According to SG4, Ir8O15Si (P1) (long dopant–dopant distance) has a density of states N(E) averaged over approximately EF ± 0.4 eV of 0.577 states/eV per atom.